Task: estimate the r2SCAN result for FeTh2N3 in Immm.
Answer: density 10.58 g/cc, decomposition energy ΔEd (compound minus competing phases) 18 meV atom⁻¹, atomisation energy per atom 6.59 eV/atom and electronic DOS g(EF) 0.20 per eV per atom

Q: What does r2SCAN+rVV10 give for Nd2Zr3O8Br2 in Pbcn?
A: The density is 5.70 g/cc and the decomposition energy ΔEd (compound minus competing phases) is 117 meV atom⁻¹.

Q: What does HSEsol give for La2SnSe5 in Pbam?
A: The density is 6.62 g/cc and the decomposition energy ΔEd (compound minus competing phases) is -2 meV atom⁻¹.
Measurements on La2SnSe5 (tetragonal) find a density of 6.23 g/cm³.

Task: estimate the r2SCAN result for CuNb2O6 in P4_2/mnm.
Answer: density 5.60 g/cc, decomposition energy ΔEd (compound minus competing phases) 50 meV atom⁻¹ and atomisation energy per atom 6.12 eV/atom
Measurements on CuNb2O6 (phase not stated) find a density of 5.6 g/cm³.

Q: What does r2SCAN give for Fe5Co in Cmmm?
A: The density is 8.10 g/cc, the decomposition energy ΔEd (compound minus competing phases) is 5 meV atom⁻¹, the atomisation energy per atom is 4.76 eV/atom and the electronic DOS g(EF) is 0.54 per eV per atom.

Task: estimate the r2SCAN result for Ag2HgSiS4 in I-42m.
Answer: density 5.30 g/cc, decomposition energy ΔEd (compound minus competing phases) 10 meV atom⁻¹ and atomisation energy per atom 3.25 eV/atom

Q: What does r2SCAN+U give for zircon-type PrCrO4?
A: The density is 4.84 g/cc.

Task: estimate the r2SCAN result for ScMgNb in P4/nmm.
Answer: density 4.14 g/cc, decomposition energy ΔEd (compound minus competing phases) 26 meV atom⁻¹, atomisation energy per atom 4.06 eV/atom and electronic DOS g(EF) 0.70 per eV per atom

Q: What does r2SCAN give for geikielite (MgTiO3) in R-3?
A: The density is 3.90 g/cc and the atomisation energy per atom is 6.22 eV/atom.
As measured, it has a density of 3.84 g/cm³ (rhombohedral).

Q: What does r2SCAN+U give for hexagonal La2O3 in P-3m1?
A: The density is 6.58 g/cc and the decomposition energy ΔEd (compound minus competing phases) is -446 meV atom⁻¹.
When it is measured, the density is 6.51 g/cm³ (theoretical full density).

Q: What does LAK give for Mg2Si in Fm-3m?
A: The density is 2.02 g/cc and the decomposition energy ΔEd (compound minus competing phases) is -100 meV atom⁻¹.
As measured, Mg2Si (Fm-3m) has a density of 1.98 g/cm³ (300 K).

Q: What does r2SCAN give for Sr3P14 in P2_1/c?
A: The density is 2.85 g/cc, the decomposition energy ΔEd (compound minus competing phases) is 3 meV atom⁻¹ and the atomisation energy per atom is 3.67 eV/atom.